Calculated properties

r2SCAN run on orthorhombic PtRhTa (space group Imm2, orthorhombic) finished: DOS at the Fermi level = 0.60 per eV per atom
r2SCAN run on tetragonal AlAu3Ca2Ga4 (space group P-4m2, tetragonal) finished: real part of the dielectric function at 633 nm = -3.9, ε″(633 nm) = 13
r2SCAN run on orthorhombic AgCaPdSr (space group Amm2, orthorhombic) finished: nearest-neighbour Pd–Ag distance = 2.80 Å, nearest-neighbour Ca–Ag distance = 3.12 Å, nearest-neighbour Sr–Pd distance = 3.17 Å
r2SCAN+rVV10 shifted to the HSE06 gap run on NaYGe2Br8 (space group P-1) finished: n(589 nm) at 46° from the a axis = 2.12, refractive index at 34° from [001] at a wavelength of 589 nm = 2.23, index of refraction at 42° to the b-axis for a wavelength of 589 nm = 2.26
r2SCAN run on trigonal Ba3Ge2MgO8 (space group P-3m1, trigonal) finished: bulk modulus B = 94 GPa
HSE06 run on Na2LiRuF6 (space group P21/c) finished: magnitude of the largest Ru magnetic moment within atomic spheres = 0.65 μ_B
r2SCAN run on tetragonal AuIn3Ti12 (space group P4/mmm, tetragonal) finished: worst-axis ρ0λ = 52.5 ×10⁻¹⁶ Ω m², transport spin polarization Pt = 38 %
r2SCAN run on orthorhombic In4IrY (space group Pmma, orthorhombic) finished: Y-site Vzz = -6.50 ×10²¹ V/m², (Vxx − Vyy)/Vzz at the Y site = 0.92
r2SCAN+rVV10 run on CaAcBiTe (space group R3m) finished: VB1–VB2 splitting = 0.00 eV
r2SCAN+rVV10 run on orthorhombic AgTe (space group Pnma, orthorhombic) finished: theoretical density = 7.55 g/cm^3 [lab value: density 7.5 g/cm³ (empressite, given as specific gravity)]
r2SCAN+rVV10 run on hexagonal Cl2GdH (space group P63/mmc, hexagonal) finished: formation enthalpy = -2.08 eV per atom
r2SCAN run on Rh2Zr2O7 (space group Fd-3m) finished: Rh-site Vzz = -6.39 ×10²¹ V/m², (Vxx − Vyy)/Vzz at the Rh site = 0.00, Zr-site Vzz = 0.57 ×10²¹ V/m², (Vxx − Vyy)/Vzz at the Zr site = 0.00, magnitude of CQ(Zr) = 2.42 MHz, highest nuclear quadrupole resonance frequency of zirconium = 0.725 MHz
HSE06 run on hexagonal Cr3Mg2O8 (space group P63mc, hexagonal) finished: magnitude of the largest Cr magnetic moment within atomic spheres = 1.76 μ_B, magnitude of the largest O magnetic moment within atomic spheres = 0.14 μ_B
r2SCAN with spin–orbit coupling run on orthorhombic As2Ba2Mg (space group Cmc21, orthorhombic) finished: VB split-off energy = 0.18 eV, VB spin splitting = 0.00 meV, linear-in-k valence-band spin-splitting parameter = 0.23 eV Å, SOC-induced conduction-band spin splitting = 0.00 meV, linear spin-splitting coefficient of the conduction band = 0.06 eV Å
r2SCAN run on rhombohedral CoCu2S8Sn3 (space group R-3m, rhombohedral) finished: DOS at the Fermi level = 0.24 per eV per atom
HSE06 run on BiScCr2O6 (space group R3) finished: computed minimum vertical gap between the valence and conduction bands = 3.70 eV, computed E_gap with SO coupling = 3.54 eV